{"compound": "MgO (magnesium monoxide)", "space_group": "Cmc21", "measured": "MgO (cubic, Fm-3m): shear modulus = 128 GPa (polycrystal, 293 K), Young's modulus = 320 GPa", "method": "PBEsol", "Hill-averaged shear modulus GH [GPa]": 41.36, "Young's modulus E in the Hill approximation [GPa]": 110.7, "second-order elastic constant C11 [GPa]": 194.4, "second-order elastic constant C12 [GPa]": 104.9, "second-order elastic constant C13 [GPa]": 100.0, "second-order elastic constant C33 [GPa]": 106.4}
{"compound": "ScCuSSe", "space_group": "C2/m", "method": "SevenNet-l3i5+D3(BJ) (machine-learned potential)", "Hill-averaged shear modulus GH [GPa]": 22.98, "Young's modulus E in the Hill approximation [GPa]": 61.82, "Poisson's ratio (Hill)": 0.345, "longitudinal acoustic velocity (polycrystalline average) [km/s]": 4.479, "polycrystalline transverse sound velocity [km/s]": 2.178, "ΘD (elastic) [K]": 273.9}
{"compound": "Ag8SF6", "space_group": "R-3", "method": "PBEsol", "Hill-averaged shear modulus GH [GPa]": 8.10, "Young's modulus E in the Hill approximation [GPa]": 23.45, "second-order elastic constant C11 [GPa]": 88.31, "second-order elastic constant C12 [GPa]": 74.32, "second-order elastic constant C13 [GPa]": 68.95, "second-order elastic constant C33 [GPa]": 76.77}
{"compound": "Y3CuZn2", "space_group": "P4/mmm", "method": "MACE-MPA-0 (machine-learned potential)", "Hill-averaged shear modulus GH [GPa]": 32.41, "Young's modulus E in the Hill approximation [GPa]": 82.72, "second-order elastic constant C11 [GPa]": 95.00, "second-order elastic constant C12 [GPa]": 47.64, "second-order elastic constant C13 [GPa]": 46.47, "second-order elastic constant C33 [GPa]": 84.31}
{"compound": "RbInSe", "space_group": "Cmcm", "method": "PET-MAD-S 1.6 (machine-learned potential)", "Hill-averaged shear modulus GH [GPa]": 10.00, "Young's modulus E in the Hill approximation [GPa]": 26.52, "Poisson's ratio (Hill)": 0.325, "longitudinal acoustic velocity (polycrystalline average) [km/s]": 2.902, "polycrystalline transverse sound velocity [km/s]": 1.477, "ΘD (elastic) [K]": 152.6}
{"compound": "Cd2Hg2SeTe3", "space_group": "Pmm2", "method": "PBEsol", "Hill-averaged shear modulus GH [GPa]": 13.82, "Young's modulus E in the Hill approximation [GPa]": 37.49, "Poisson's ratio (Hill)": 0.356, "longitudinal acoustic velocity (polycrystalline average) [km/s]": 3.001, "polycrystalline transverse sound velocity [km/s]": 1.417, "ΘD (elastic) [K]": 148.3}
{"compound": "Cd4HgSe5", "space_group": "I-4", "method": "PET-OMAD-S (machine-learned potential)", "Hill-averaged shear modulus GH [GPa]": 14.85, "Young's modulus E in the Hill approximation [GPa]": 40.62, "second-order elastic constant C11 [GPa]": 67.15, "second-order elastic constant C12 [GPa]": 40.90, "second-order elastic constant C13 [GPa]": 45.66, "second-order elastic constant C33 [GPa]": 62.16}
{"compound": "Pb3S2Se", "space_group": "P-3m1", "method": "PET-MAD-S 1.6 (machine-learned potential)", "Hill-averaged shear modulus GH [GPa]": 25.57, "Young's modulus E in the Hill approximation [GPa]": 66.13, "second-order elastic constant C11 [GPa]": 86.37, "second-order elastic constant C12 [GPa]": 30.92, "second-order elastic constant C13 [GPa]": 43.10, "second-order elastic constant C33 [GPa]": 72.70}
{"compound": "Sr4Cu2N", "space_group": "I4/mmm", "method": "PET-OMat-S (machine-learned potential)", "Hill-averaged shear modulus GH [GPa]": 15.52, "Young's modulus E in the Hill approximation [GPa]": 39.88, "second-order elastic constant C11 [GPa]": 60.72, "second-order elastic constant C12 [GPa]": 13.18, "second-order elastic constant C13 [GPa]": 20.98, "second-order elastic constant C33 [GPa]": 46.70}
{"compound": "CrFe4Cu", "space_group": "F-43m", "method": "PET-OMat-S (machine-learned potential)", "Hill-averaged shear modulus GH [GPa]": 84.47, "Young's modulus E in the Hill approximation [GPa]": 208.6, "second-order elastic constant C11 [GPa]": 225.5, "second-order elastic constant C12 [GPa]": 83.58, "second-order elastic constant C44 [GPa]": 94.92, "Poisson's ratio (Hill)": 0.234}
{"compound": "ScHfP2", "space_group": "I41/amd", "method": "PET-OMAD-S (machine-learned potential)", "Hill-averaged shear modulus GH [GPa]": 71.34, "Young's modulus E in the Hill approximation [GPa]": 180.6, "second-order elastic constant C11 [GPa]": 324.9, "second-order elastic constant C12 [GPa]": 32.87, "second-order elastic constant C13 [GPa]": 32.55, "second-order elastic constant C33 [GPa]": 311.8}
{"compound": "MgSc2Ti", "space_group": "P4/mmm", "method": "MACE-MPA-0 (machine-learned potential)", "remark": "doubtful: it relaxed to a cell whose proportions differ from the given one's by over 8%", "Hill-averaged shear modulus GH [GPa]": 33.44, "Young's modulus E in the Hill approximation [GPa]": 83.87, "second-order elastic constant C11 [GPa]": 134.6, "second-order elastic constant C12 [GPa]": 2.47, "second-order elastic constant C13 [GPa]": 44.23, "second-order elastic constant C33 [GPa]": 67.35}
{"compound": "Ga4AlN2As3", "space_group": "R3m", "method": "PET-OMAD-S (machine-learned potential)", "Hill-averaged shear modulus GH [GPa]": 38.32, "Young's modulus E in the Hill approximation [GPa]": 100.8, "second-order elastic constant C11 [GPa]": 135.2, "second-order elastic constant C12 [GPa]": 70.52, "second-order elastic constant C13 [GPa]": 54.16, "second-order elastic constant C33 [GPa]": 197.4}
{"compound": "Ta2ZrVN4", "space_group": "P4mm", "method": "MACE-MPA-0 (machine-learned potential)", "remark": "not the ground state", "Hill-averaged shear modulus GH [GPa]": 100.2, "Young's modulus E in the Hill approximation [GPa]": 270.7, "second-order elastic constant C11 [GPa]": 451.1, "second-order elastic constant C12 [GPa]": 292.6, "second-order elastic constant C13 [GPa]": 204.7, "second-order elastic constant C33 [GPa]": 440.6}
{"compound": "NiPtAu8", "space_group": "P4/m", "method": "PBEsol", "Hill-averaged shear modulus GH [GPa]": 32.90, "Young's modulus E in the Hill approximation [GPa]": 93.30, "max. Γ phonon freq. (computed cell) [cm^-1]": 166.9, "energy of mixing ΔE_mix (reference states: PtAu4 and NiAu4, both in space group I4/m) [meV/atom]": -1.843, "Poisson's ratio (Hill)": 0.418, "longitudinal acoustic velocity (polycrystalline average) [km/s]": 3.521}
{"compound": "BeCu2SnTe4", "space_group": "I-4", "method": "PBEsol", "Hill-averaged shear modulus GH [GPa]": 25.59, "Young's modulus E in the Hill approximation [GPa]": 66.63, "second-order elastic constant C11 [GPa]": 78.87, "second-order elastic constant C12 [GPa]": 45.38, "second-order elastic constant C13 [GPa]": 44.42, "second-order elastic constant C33 [GPa]": 77.63}
{"compound": "Al2NP", "space_group": "P3m1", "method": "PET-MAD-S 1.6 (machine-learned potential)", "Hill-averaged shear modulus GH [GPa]": 63.43, "Young's modulus E in the Hill approximation [GPa]": 162.6, "second-order elastic constant C11 [GPa]": 198.9, "second-order elastic constant C12 [GPa]": 66.28, "second-order elastic constant C13 [GPa]": 87.45, "second-order elastic constant C33 [GPa]": 248.2}
{"compound": "GaAl4N2P3", "space_group": "I-4m2", "method": "PBEsol", "Hill-averaged shear modulus GH [GPa]": 58.63, "Young's modulus E in the Hill approximation [GPa]": 150.2, "second-order elastic constant C11 [GPa]": 208.6, "second-order elastic constant C12 [GPa]": 64.24, "second-order elastic constant C13 [GPa]": 90.75, "second-order elastic constant C33 [GPa]": 133.6}
{"compound": "VW2B2", "space_group": "P4/mbm", "method": "PET-OMAD-S (machine-learned potential)", "Hill-averaged shear modulus GH [GPa]": 189.2, "Young's modulus E in the Hill approximation [GPa]": 467.9, "second-order elastic constant C11 [GPa]": 533.9, "second-order elastic constant C12 [GPa]": 162.4, "second-order elastic constant C13 [GPa]": 190.0, "second-order elastic constant C33 [GPa]": 507.7}
{"compound": "Ru5Ge2Si3", "space_group": "P4/mmm", "method": "PET-OMAD-S (machine-learned potential)", "Hill-averaged shear modulus GH [GPa]": 100.7, "Young's modulus E in the Hill approximation [GPa]": 264.6, "second-order elastic constant C11 [GPa]": 422.9, "second-order elastic constant C12 [GPa]": 144.3, "second-order elastic constant C13 [GPa]": 146.7, "second-order elastic constant C33 [GPa]": 412.6}
{"compound": "RhCuAl3", "space_group": "I4mm", "method": "MACE-MPA-0 (machine-learned potential)", "Hill-averaged shear modulus GH [GPa]": 17.03, "Young's modulus E in the Hill approximation [GPa]": 48.60, "second-order elastic constant C11 [GPa]": 188.0, "second-order elastic constant C12 [GPa]": 89.08, "second-order elastic constant C13 [GPa]": 94.58, "second-order elastic constant C33 [GPa]": 112.0}
{"compound": "Ta5NbSi2", "space_group": "P-4m2", "method": "PET-MAD-S 1.6 (machine-learned potential)", "Hill-averaged shear modulus GH [GPa]": 72.23, "Young's modulus E in the Hill approximation [GPa]": 190.0, "max. Γ phonon freq. (computed cell) [cm^-1]": 278.9, "Poisson's ratio (Hill)": 0.315, "longitudinal acoustic velocity (polycrystalline average) [km/s]": 4.512, "polycrystalline transverse sound velocity [km/s]": 2.343}
{"compound": "MgHg2Zn3O6", "space_group": "P3m1", "method": "PBEsol", "Hill-averaged shear modulus GH [GPa]": 21.75, "Young's modulus E in the Hill approximation [GPa]": 61.44, "second-order elastic constant C11 [GPa]": 140.5, "second-order elastic constant C12 [GPa]": 94.25, "second-order elastic constant C13 [GPa]": 95.39, "second-order elastic constant C33 [GPa]": 225.9}
{"compound": "B4As3P", "space_group": "Cm", "method": "PET-OMAD-S (machine-learned potential)", "Hill-averaged shear modulus GH [GPa]": 110.7, "Young's modulus E in the Hill approximation [GPa]": 261.9, "max. Γ phonon freq. (computed cell) [cm^-1]": 728.3, "energy of mixing ΔE_mix (reference states: BP and BAs, both in space group P63mc) [meV/atom]": 11.84, "Poisson's ratio (Hill)": 0.182, "Vickers hardness (empirical model) [GPa]": 16.72}
{"compound": "PbGaAlS4", "space_group": "P4/nbm", "method": "PET-OMAD-S (machine-learned potential)", "Hill-averaged shear modulus GH [GPa]": 21.67, "Young's modulus E in the Hill approximation [GPa]": 55.22, "second-order elastic constant C11 [GPa]": 63.70, "second-order elastic constant C12 [GPa]": 27.41, "second-order elastic constant C13 [GPa]": 20.58, "second-order elastic constant C33 [GPa]": 108.0}
{"compound": "InGaAlN3", "space_group": "Cm", "method": "PBEsol", "Hill-averaged shear modulus GH [GPa]": 88.19, "Young's modulus E in the Hill approximation [GPa]": 226.2, "Poisson's ratio (Hill)": 0.282, "Vickers hardness (empirical model) [GPa]": 13.32, "longitudinal acoustic velocity (polycrystalline average) [km/s]": 7.124}
{"compound": "CdZn4S3Te2", "space_group": "R3m", "method": "Stillinger-Weber (force field)", "Hill-averaged shear modulus GH [GPa]": 35.94, "Young's modulus E in the Hill approximation [GPa]": 95.22, "second-order elastic constant C11 [GPa]": 161.3, "second-order elastic constant C12 [GPa]": 76.51, "second-order elastic constant C13 [GPa]": 56.71, "second-order elastic constant C33 [GPa]": 124.9}
{"compound": "CsRb3AuICl2", "space_group": "Pm", "method": "PBEsol", "Hill-averaged shear modulus GH [GPa]": 6.19, "Young's modulus E in the Hill approximation [GPa]": 16.02, "Poisson's ratio (Hill)": 0.294, "longitudinal acoustic velocity (polycrystalline average) [km/s]": 2.320, "polycrystalline transverse sound velocity [km/s]": 1.252}
{"compound": "SrBaTi2N4", "space_group": "P4mm", "method": "SevenNet-l3i5 (machine-learned potential)", "Hill-averaged shear modulus GH [GPa]": 42.35, "Young's modulus E in the Hill approximation [GPa]": 111.6, "second-order elastic constant C11 [GPa]": 165.9, "second-order elastic constant C12 [GPa]": 131.9, "second-order elastic constant C13 [GPa]": 52.60, "second-order elastic constant C33 [GPa]": 139.6}
{"compound": "Cd4SSeTe2", "space_group": "P-42m", "method": "PET-OMAD-S+D3(BJ) (machine-learned potential)", "Hill-averaged shear modulus GH [GPa]": 12.93, "Young's modulus E in the Hill approximation [GPa]": 35.80, "second-order elastic constant C11 [GPa]": 61.93, "second-order elastic constant C12 [GPa]": 48.32, "second-order elastic constant C13 [GPa]": 45.69, "second-order elastic constant C33 [GPa]": 61.87}
{"compound": "MgZn4Se3Te2", "space_group": "Cm", "method": "PET-MAD-S 1.6 (machine-learned potential)", "Hill-averaged shear modulus GH [GPa]": 24.37, "Young's modulus E in the Hill approximation [GPa]": 63.10, "Poisson's ratio (Hill)": 0.295, "longitudinal acoustic velocity (polycrystalline average) [km/s]": 4.083, "polycrystalline transverse sound velocity [km/s]": 2.202, "ΘD (elastic) [K]": 248.0}
{"compound": "GaAl3P2Sb2", "space_group": "Cm", "method": "PET-OMat-S (machine-learned potential)", "Hill-averaged shear modulus GH [GPa]": 36.27, "Young's modulus E in the Hill approximation [GPa]": 90.74, "Poisson's ratio (Hill)": 0.251, "Vickers hardness (empirical model) [GPa]": 5.477, "longitudinal acoustic velocity (polycrystalline average) [km/s]": 5.376, "polycrystalline transverse sound velocity [km/s]": 3.101}